Simulation summary

Compound	Symmetry	Functional	Remark	Energy of mixing from HfTeS4 and HfSeS4 in the C2/m structure [meV/atom]
ordered HfTe0.5Se0.5S4	P-1	SevenNet-l3i5+D3(BJ) (machine-learned potential)	doubtful: the cell and its end members may not have kept one structure	-0.608